formula	space group	theory	remark	result
tetragonal Ti3NbMoAl3	P4mm, tetragonal	SevenNet-l3i5 (machine-learned potential)	doubtful: it relaxed to a cell whose proportions differ from the given one's by over 8%	volume 16 Å³/atom
tetragonal Bi2O2BrI	P4mm, tetragonal	PBEsol+D3(BJ)	doubtful: it relaxed to a cell whose proportions differ from the given one's by over 8%	hole mass (harmonic mean over directions) 0.647 m_e; shear modulus (Hill average) 31.99 GPa; Young's modulus (Hill average) 80.65 GPa; elastic constant C11 126.0 GPa; elastic constant C12 64.15 GPa
NiAs-type IrSb	-	PET-OMAD-S (machine-learned potential)	-	formation energy -0.2 eV/atom
tetragonal Li2TlAsS4	I-42m, tetragonal	DFT-LDA	-	shear modulus (Hill average) 14.29 GPa; Young's modulus (Hill average) 37.95 GPa; elastic constant C11 71.27 GPa; elastic constant C12 38.86 GPa; elastic constant C13 21.81 GPa